Simulation summary

formula, symmetry, theory, resistivity ρ at 300 K [uOhm cm]
BaLaO₅Ti₂, No. 123, DFT (r2SCAN), 52